DFT results

Task: estimate the PBEsol result for F6 K1 Mn1 V1 (112̄0) in P312 (8.2 Å thick film).
Answer: largest spin moment on one atom 4.323 μB

Task: estimate the HSE06 result for Al2 Au2 U1 (110) in Cmme (4.3 Å thick film) (remark: not the ground state; doubtful: the result may have an error that comes from the set-up or the analysis).
Answer: largest spin moment on one atom 2.733 μB

Q: What does LAK give for 1T-Li₂NiO₂ (0001) (14.8 Å thick film)?
A: The largest spin moment on one atom is 1.655 μB.

Q: What does PBEsol+SOC give for MnNiSe2O8 in P-3m1 (remark: not the ground state)?
A: The largest spin moment on one atom is 4.525 μB and the largest orbital moment on one atom, in size is 0.183 μB.

Task: estimate the HISS result for InMnF3 in C2/m (remark: not the ground state).
Answer: largest spin moment on one atom 4.415 μB

Q: What does optB88-vdW give for Ni1 O3 Si1 (001) in C2/c (4.9 Å thick film)?
A: The largest spin moment on one atom is 1.637 μB.

Task: estimate the r²SCAN result for Cr1 Cs2 I6 In1 in Fm3̄m (remark: not the ground state).
Answer: largest spin moment on one atom 3.255 μB

Task: estimate the mBEEF result for Al1 Ni1 S2 (110) in I4̄2d (7.3 Å thick film).
Answer: largest spin moment on one atom 1.028 μB

Q: What does PBEsol give for a neutral Li interstitial in LaOH in F-43m (24-atom cell)?
A: The largest spin moment on one atom is 0.152 μB.

Task: estimate the HSEsol result for Ba1 Ce2 S5 Zn1 in I4/mcm.
Answer: largest spin moment on one atom 0.962 μB

Task: estimate the r2SCAN+rVV10 result for F6 Mn1 Na1 Rb2 (100) in I4/mmm (11.7 Å thick film).
Answer: largest spin moment on one atom 3.428 μB

Q: What does LDA give for Cu1 O3 Si1 in Pmma (remark: not the ground state)?
A: The largest spin moment on one atom is 0.629 μB.

Q: What does MS0 give for Al1 Ru1 Ta1 V1 in F4̄3m?
A: The largest spin moment on one atom is 2.294 μB.

Q: What does HSE12 give for Mo1 O4 Sn1 in I4₁md (remark: not the ground state)?
A: The largest spin moment on one atom is 1.327 μB.

Q: What does r2SCAN+rVV10 give for In2 Mn1 O8 Te1 (100) in Cmmm (9.9 Å thick film)?
A: The largest spin moment on one atom is 2.643 μB.

Task: estimate the HSE06 result for Al1 Co3 Sc2 (101̄0) in P6₃/mmc (8.7 Å thick film).
Answer: largest spin moment on one atom 1.834 μB

Task: estimate the HSE06 result for Co1 Mg1 O3 in R3̄.
Answer: largest spin moment on one atom 0.982 μB

Task: estimate the r²SCAN result for CmCl₃ (101̄0) in P6₃/m (19.1 Å thick film).
Answer: largest spin moment on one atom 6.777 μB

Task: estimate the r²SCAN result for Cs3 Ir1 O4 in I4/mmm.
Answer: largest spin moment on one atom 0.786 μB

Task: estimate the HSE06 result for Fe1 O4 S1 (100) in Pmn2₁ (11.9 Å thick film) (remark: not the ground state; doubtful: the result may have an error that comes from the set-up or the analysis).
Answer: largest spin moment on one atom 3.587 μB

Q: What does rVV10 give for an atomically thin sheet of Br6 Cd1 V2 in C2/m (2 monolayers) (remark: not the ground state)?
A: The largest spin moment on one atom is 2.657 μB.

Q: What does HSE06 give for PtNiF2 in R-3m?
A: The largest spin moment on one atom is 1.758 μB.

Task: estimate the r2SCAN+D3(BJ) result for B2 Cu2 O6 Sr1 in I4/mcm (remark: not the ground state).
Answer: largest spin moment on one atom 0.671 μB

Q: What does LDA give for a neutral O-site vacancy (V(O)) in I1 O1 Rb3 in P6₃/mmc (simulation box of 30 atoms)?
A: The largest spin moment on one atom is 0.000 μB.